DFT results

bond scission of adsorbed CH3N(CH)CHCH(O)N(CH3)CH3 that gives CH3N(C)CHCH(O)N(CH3)CH3* and H* on cobalt (0001) | RPBE//rev-vdW-DF2 | barrier height from the adsorbed reactant to the transition state: 0.48 eV
the reaction cyclo[CCCHCHCH]* → CCHCHCHC* on Si-terminated TaSi2(10-12) | RPBE//rev-vdW-DF2 (remark: the surface itself rearranges) | barrier height from the adsorbed reactant to the transition state: 1.08 eV
the reaction Mo(OH)* → Mo* + OH* on Mo(110) | rev-vdW-DF2 (remark: this method missed its lab check) | barrier height from the adsorbed reactant to the transition state: 0.28 eV
the reaction Ni(CO)3* → Ni(CO)2* + CO* on Al/Ni-terminated NiAl(110) precovered with 5.3 Al(CH3) per nm², 0.94 nm² cell | r2SCAN+rVV10//rev-vdW-DF2 (remark: the same calculation in rev-vdW-DF2 missed its lab check on clean surfaces' barriers; the barrier may be too low, as DFT didn't follow the whole path) | barrier height from the adsorbed reactant to the transition state: 0.33 eV | Ea,rev (from separately adsorbed products): 1.08 eV | transition-state destabilization relative to the clean surface, both energies referenced to the gas (positive = less stable): 0.24 eV
the reaction Ru(dmbd)* → Ru* + dmbd* on Ru/Si-terminated CsCl-type RuSi(110), dmbd: 2,3-dimethylbutadiene | r2SCAN+rVV10//rev-vdW-DF2 (remark: the same calculation in rev-vdW-DF2 missed its lab check; the barrier may be too low, as DFT didn't follow the whole path; DFT didn't follow the whole path; the saddle is mainly another motion than the bond's breaking) | barrier height from the adsorbed reactant to the transition state: 1.96 eV
reaction Mo((CH3)3CN)(N(CH3)2)* → Mo(N(CH3)2)* + (CH3)3CN* on Si-terminated Mo3Si(110) | r2SCAN+rVV10//rev-vdW-DF2 (remark: the same calculation in rev-vdW-DF2 missed its lab check; the barrier may be too low, as DFT didn't follow the whole path) | barrier height from the adsorbed reactant to the transition state: 1.07 eV
reaction cyclo[CH2CH2CH2CH2CH2CH]* → cyclo[CH2CH2CH2CH2CHCH]* + H* on Si-terminated TiSi(210) (axes b < c < a) | r2SCAN+rVV10//rev-vdW-DF2 (remark: the same calculation in rev-vdW-DF2 missed its lab check) | barrier height from the adsorbed reactant to the transition state: 0.89 eV
decomposition of surface-bound CH2NH to surface-bound CH2 and NH on silicon-terminated tetragonal MoSi2(112) | optB88-vdW//rev-vdW-DF2 (remark: the same calculation in rev-vdW-DF2 missed its lab check; the surface itself rearranges) | barrier height from the adsorbed reactant to the transition state: 1.33 eV | transition-state level on the energy profile, with the gas-phase reactant as zero: -0.43 eV
cyclo[C(CH2CH3)(O)CCHCHCH]_ads → cyclo[C(CH2CH3)(O)CCCHCH]_ads + H_ads at the ruthenium (10-15) surface | optB88-vdW//rev-vdW-DF2 (remark: the same calculation in rev-vdW-DF2 missed its lab check) | barrier height from the adsorbed reactant to the transition state: 0.55 eV
surface reaction AlClF2* → AlF2* + Cl* on the Al-terminated γ-TiAl(110) surface | optB88-vdW//rev-vdW-DF2 (remark: the same calculation in rev-vdW-DF2 missed its lab check) | barrier height from the adsorbed reactant to the transition state: 0.50 eV | transition-state level on the energy profile, with the gas-phase reactant as zero: -1.74 eV
elementary step cyclo[CH(CH2CH3)CH2CH2CH2CH2]* → cyclo[C(CH2CH3)CH2CH2CH2CH2]* + H* over Si-terminated IrSi(011) (lattice parameters b < a < c) | optB88-vdW//rev-vdW-DF2 (remark: the same calculation in rev-vdW-DF2 missed its lab check) | barrier height from the adsorbed reactant to the transition state: 1.32 eV | transition-state level on the energy profile, with the gas-phase reactant as zero: 0.52 eV
*Al(C2H5)I2 → *AlI2 + *C2H5 on the Al-terminated (110) facet of Al3Ti | r2SCAN+rVV10//rev-vdW-DF2 (remark: the same calculation in rev-vdW-DF2 missed its lab check) | barrier height from the adsorbed reactant to the transition state: 0.30 eV | transition-state level on the energy profile, with the gas-phase reactant as zero: -1.84 eV
SiCl2CH3* → SiClCH3* + Cl* on the Si-terminated NiSi2(111) surface | rev-vdW-DF2 (remark: this method missed its lab check) | barrier height from the adsorbed reactant to the transition state: 0.86 eV
SiF3* → SiF2* + F* on the Si-terminated Mo5Si3(110) surface | RPBE//rev-vdW-DF2 | barrier height from the adsorbed reactant to the transition state: 0.51 eV
SiHCH3(ads) → SiCH3(ads) + H(ads) on Si-terminated C54-phase TiSi2(111) | optB88-vdW//rev-vdW-DF2 (remark: the same calculation in rev-vdW-DF2 missed its lab check) | barrier height from the adsorbed reactant to the transition state: 0.48 eV
bond scission of adsorbed CHCHCHCCHCO that gives CCHCHCCHCO* and H* on iridium (111) | RPBE//rev-vdW-DF2 | barrier height from the adsorbed reactant to the transition state: 0.37 eV